Crystal & Case & Method & Remark & Result \\
\hline
amorphous HfO2 with 6.7 OH per nm² & reaction O-H* + HfCp(OMe)3 → O-Hf(OMe)3* + CpH (HfCp(OMe)3 = (cyclopentadienyl)trimethoxohafnium) at a full inhibitor layer of aniline (bound by aniline + OH* → C6H6N* + H2O; 4.2 per nm²), less one molecule per cell,, 1.19 nm² cell, gas at 10 Pa & transition-state theory on optB88-vdW//r2SCAN+rVV10 & not checked against measurements; a higher saddle may lie on the way; one patch of a glass that a learned potential made; the top may be a constrained point on the way into the layer; with estimated vibrations & log10 of the rate constant of the reaction from the adsorbed state in s⁻¹ (250 °C) -2.0 \\
bare TiN(100) & reaction Mo(MeCp)(CO)2(NO) → O* + C8H7MoNO2* (Mo(MeCp)(CO)2(NO) = dicarbonyl(methylcyclopentadienyl)(nitrosyl)molybdenum) at a full inhibitor layer of aniline (bound by aniline → C6H6N* + ½ H2; 4.5 per nm²), less one molecule per cell,, 1.78 nm² cell & optB88-vdW//r2SCAN+rVV10 & not checked against measurements; other bonds change too & reaction energy (from the separated reactants to the adsorbed products) -3.18 eV \\
a-SiO$_{2}$ slab with 4.1 surface OH per nm² & bis(N,N'-diisopropylacetamidinato)manganese adsorbed on a full inhibitor layer of (dimethylamino)trimethylsilane (bound by SiMe3(NMe2) + H* → SiC3H9* + C2H7N; 2.8 per nm²), less one molecule per cell,, 1.45 nm² cell, gas at 10 Pa & transition-state theory on r2SCAN+rVV10 & not checked against measurements; crowded by its periodic images; one patch of a glass that a learned potential made; the slab has a lower form; with estimated vibrations & log10 of the equilibrium fractional coverage by the intact molecule, ignoring reactions (250 °C) -8.3 \\
clean tungsten (110) surface & reaction Ta(NMe2)5 → Ta(NMe2)4* + NMe2* (Ta(NMe2)5 = pentakis(dimethylamido)tantalum) at a full inhibitor layer of butanethiol (bound by BuSH → C4H9S* + ½ H2; 6.1 per nm²), less one molecule per cell,, 1.48 nm² cell, gas at 10 Pa & transition-state theory on optB88-vdW//r2SCAN+rVV10 & not checked against measurements; from a constrained structure, not a true saddle; the final products' energy is unknown; the inhibitors move aside, over an unknown barrier; the reference layer relaxed to a lower form; with estimated vibrations & log10 of the net rate per site in s⁻¹, ignoring competing reactions (150 °C) -92.3; log10 of the net rate per site in s⁻¹, ignoring competing reactions (250 °C) -75.8; log10 of the net rate per site in s⁻¹, ignoring competing reactions (350 °C) -64.7 \\